| crystal | case | method | remark | result |
|---|---|---|---|---|
| ferroelectric Pca2_1 Hf0.5Zr0.5O2(001) film sandwiched between Ti-terminated TiN(111) electrodes under short-circuit conditions | 8 cation planes thick, ordered alloy, rock-salt TiN strained to fit the film, single domain, polarization counted from cubic fluorite, with Sn in place of all the outermost cations at its top interface, polarized away from the top interface | HSE06 band edges on the r²SCAN+rVV10 line-up | this method missed its lab check; an interface reacted; the film became distorted at an interface | n-type Schottky barrier with polarisation pointing away from the interface 3.01 eV; electron Schottky barrier height with polarization pointing toward the interface 1.07 eV; Φp (P pointing away from the interface) 2.74 eV; hole Schottky barrier height with polarization pointing toward the interface 4.67 eV |
| shorted capacitor of tetragonal (P4mm) PbTiO3 (001) on SrO-ended SrRuO3(001) and under SrO-ended SrVO3(001) | 17 cation planes thick, ending in TiO2, cubic perovskite SrRuO3 and cubic perovskite SrVO3 strained to fit the film, abrupt single-domain model, polarized away from the top interface, reached by spontaneous reversal from the opposite polarity | r²SCAN+rVV10 | the same calculation in HSE06 missed its lab check; carriers spilled into the film in r2SCAN+rVV10, so barriers and fields reflect a pinned band edge, not the interface | n-type Schottky barrier with polarisation pointing away from the interface 1.01 eV; electron Schottky barrier height with polarization pointing toward the interface -0.25 eV; Φp (P pointing away from the interface) 0.95 eV; hole Schottky barrier height with polarization pointing toward the interface 2.21 eV |
| wurtzite Al0.67Sc0.33N(0001) film sandwiched between two Pt(111) electrodes under short-circuit boundary conditions | 8 cation planes thick, ordered alloy with zigzag chains of the rarer cation, fcc Pt strained to fit the film, abrupt single-domain model, with Ga in place of all the outermost cations at its top interface, polarized toward the top interface | RPBE on r²SCAN+rVV10 geometries | the same calculation in HSE06 missed its lab check | n-type Schottky barrier with polarisation pointing away from the interface 1.58 eV; electron Schottky barrier height with polarization pointing toward the interface 2.02 eV; Φp (P pointing away from the interface) 1.37 eV; hole Schottky barrier height with polarization pointing toward the interface 0.93 eV |
| polar Pca2_1 HfO2(111) slab between the (0001) faces of two ruthenium electrodes shorted together | 6 cation planes thick, hcp Ru strained to fit the film, abrupt single-domain model, polarization counted from cubic fluorite, with 1/2 N added for each outermost cation at its top interface, polarized toward the top interface | TASK on r²SCAN+rVV10 geometries | the same calculation in HSE06 missed its lab check | n-type Schottky barrier with polarisation pointing away from the interface 2.67 eV; electron Schottky barrier height with polarization pointing toward the interface 3.04 eV; Φp (P pointing away from the interface) 3.19 eV; hole Schottky barrier height with polarization pointing toward the interface 2.81 eV |
| hexagonal wurtzite Al0.86B0.14N(0001) slab between the Si-terminated (111) surfaces of two CoSi2 electrodes shorted together | film 8 cation layers thick, zigzag-chain ordering of the rarer cation, CaF2-type CoSi2 coherently strained to the film, abrupt monodomain model | PBEsol on r²SCAN+rVV10 geometries | the same calculation in HSE06 missed its lab check; the electrode is strained by up to 7.1%; an electrode reconstructed | n-type Schottky barrier with polarisation pointing away from the interface 2.30 eV; electron Schottky barrier height with polarization pointing toward the interface 2.54 eV; Φp (P pointing away from the interface) 2.18 eV; hole Schottky barrier height with polarization pointing toward the interface 1.94 eV |
| a shorted capacitor of wurtzite Zn0.67Mg0.33O (0001) between N-ended MoN(0001) electrodes | 8 cation planes thick, ordered alloy with zigzag chains of the rarer cation, NiAs-type MoN strained to fit the film, abrupt single-domain model | PBEsol with a finer k-mesh on r²SCAN+rVV10 geometries | the same calculation in HSE06 missed its lab check; an electrode reconstructed; carriers spilled into the film in r2SCAN+rVV10, so barriers and fields reflect a pinned band edge, not the interface | n-type Schottky barrier with polarisation pointing away from the interface 1.73 eV; electron Schottky barrier height with polarization pointing toward the interface 1.18 eV; Φp (P pointing away from the interface) -0.09 eV; hole Schottky barrier height with polarization pointing toward the interface 0.46 eV |
| a shorted capacitor of polar (Pca21) Hf0.5Zr0.5O2 (111) between Ru(0001) electrodes | 6 cation planes thick, ordered alloy, hcp Ru strained to fit the film, abrupt single-domain model, polarization counted from cubic fluorite, with Sc in place of all the outermost cations and 1/2 O removed for each outermost cation at its top interface, polarized away from the top interface | r²SCAN+rVV10 | the same calculation in HSE06 missed its lab check | n-type Schottky barrier with polarisation pointing away from the interface 2.18 eV; electron Schottky barrier height with polarization pointing toward the interface 1.99 eV; Φp (P pointing away from the interface) 2.38 eV; hole Schottky barrier height with polarization pointing toward the interface 2.57 eV |
| polar o-phase (Pca21) Hf0.5Zr0.5O2(001) with RuAl(110) top and bottom contacts shorted together | 8 cation planes, ordered alloy, strained CsCl-type RuAl (film lattice), abrupt monodomain, P vs cubic fluorite, +1/2 O per outermost cation at the top interface, P toward the top interface | PBEsol on r²SCAN+rVV10 geometries | the same calculation in HSE06 missed its lab check | n-type Schottky barrier with polarisation pointing away from the interface 1.37 eV; electron Schottky barrier height with polarization pointing toward the interface 1.43 eV; Φp (P pointing away from the interface) 2.67 eV; hole Schottky barrier height with polarization pointing toward the interface 2.60 eV |
| wurtzite AlN(0001) film sandwiched between two Pt(111) electrodes under short-circuit boundary conditions | 8 cation planes thick, fcc Pt strained to fit the film, abrupt single-domain model, with 1/3 N added for each outermost cation at its top interface, polarized toward the top interface | PBEsol with a finer k-mesh on r²SCAN+rVV10 geometries | the same calculation in HSE06 missed its lab check; an electrode reconstructed | n-type Schottky barrier with polarisation pointing away from the interface 2.98 eV; electron Schottky barrier height with polarization pointing toward the interface 2.55 eV; Φp (P pointing away from the interface) 1.23 eV; hole Schottky barrier height with polarization pointing toward the interface 1.65 eV |
| shorted capacitor of polar (Pca21) ZrO2 (001) on Ti-ended TiN(111) and under Mo(110) | 8 cation planes thick, rock-salt TiN and bcc Mo strained to fit the film, abrupt single-domain model, polarization counted from cubic fluorite, polarized toward the top interface | LDA on r²SCAN+rVV10 geometries | the same calculation in HSE06 missed its lab check | n-type Schottky barrier with polarisation pointing away from the interface 0.71 eV; electron Schottky barrier height with polarization pointing toward the interface 1.24 eV; Φp (P pointing away from the interface) 3.11 eV; hole Schottky barrier height with polarization pointing toward the interface 2.57 eV |
| ferroelectric Pca2_1 HfO2(001) film sandwiched between Ti-terminated TiN(111) electrodes under short-circuit conditions | 8 cation planes thick, rock-salt TiN strained to fit the film, abrupt single-domain model, polarization counted from cubic fluorite, with 1/2 O removed and 1/2 F added for each outermost cation at its top interface, polarized away from the top interface | r²SCAN+rVV10 | the same calculation in HSE06 missed its lab check | n-type Schottky barrier with polarisation pointing away from the interface 1.34 eV; electron Schottky barrier height with polarization pointing toward the interface 1.29 eV; Φp (P pointing away from the interface) 3.64 eV; hole Schottky barrier height with polarization pointing toward the interface 3.69 eV |
| a shorted capacitor of polar (Pca21) HfO2 (001) between Mo(110) electrodes | 8 cation planes thick, bcc Mo strained to fit the film, abrupt single-domain model, polarization counted from cubic fluorite, with 1/2 O removed for each outermost cation at its top interface, polarized away from the top interface | LDA on r²SCAN+rVV10 geometries | the same calculation in HSE06 missed its lab check | n-type Schottky barrier with polarisation pointing away from the interface 1.37 eV; electron Schottky barrier height with polarization pointing toward the interface 2.11 eV; Φp (P pointing away from the interface) 2.96 eV; hole Schottky barrier height with polarization pointing toward the interface 2.22 eV |
| ferroelectric Pca2_1 Hf0.5Zr0.5O2(001) film sandwiched between O-terminated IrO2(100) electrodes under short-circuit conditions | 8 cation planes thick, ordered alloy, rutile IrO2 strained to fit the film, abrupt single-domain model, polarization counted from cubic fluorite, with 1/2 O added and 1/2 H added for each outermost cation at its top interface, polarized away from the top interface | PBEsol on r²SCAN+rVV10 geometries | the same calculation in HSE06 missed its lab check | n-type Schottky barrier with polarisation pointing away from the interface 3.30 eV; electron Schottky barrier height with polarization pointing toward the interface 1.27 eV; Φp (P pointing away from the interface) 0.75 eV; hole Schottky barrier height with polarization pointing toward the interface 2.78 eV |
| ferroelectric Pca2_1 ZrO2(001) film sandwiched between N-terminated WN(0001) electrodes under short-circuit conditions | single-domain film of 8 cation layers, sharp interfaces, WN (NiAs structure) strained to the film lattice, P relative to cubic fluorite | RPBE on r²SCAN+rVV10 geometries | the same calculation in HSE06 missed its lab check; the electrode is strained by up to 6.8%; an electrode reconstructed | n-type Schottky barrier with polarisation pointing away from the interface 0.94 eV; electron Schottky barrier height with polarization pointing toward the interface 2.95 eV; hole Schottky barrier height with polarization pointing toward the interface 1.03 eV |